orthorhombic CaAs2 (Cmcm, No. 63)
functional: SevenNet-0 (machine-learned potential)
remark: doubtful: it relaxed to a cell whose proportions differ from the given one's by over 8%
formation enthalpy: -0.7 eV/atom